Calculated properties

Sr$_{3}$Zr$_{2}$O$_{7}$ in the Ruddlesden-Popper structure, (001) film at 0% biaxial strain, space group Cmc21, the ideal Ruddlesden-Popper cell's axes a ≤ b
functional: LDA
remark: not checked against measurements
average polar displacement of Zr along a: 0.020 Å
polar displacement parallel to b averaged over zirconium sites: 0.020 Å
average polar displacement of Zr along c: 0.000 Å
polarization P from ionic displacements and formal charges: 6.9 μC/cm²

Ca$_{3}$Zr$_{2}$O$_{7}$ in the Ruddlesden-Popper structure, (001) film at -2% biaxial strain, space group Cmc21, the ideal Ruddlesden-Popper cell's axes a ≤ b
functional: r2SCAN+rVV10
remark: not checked against measurements
average polar displacement of Zr along a: 0.032 Å
polar displacement parallel to b averaged over zirconium sites: 0.032 Å
average polar displacement of Zr along c: 0.000 Å
polarization P from ionic displacements and formal charges: 12.3 μC/cm²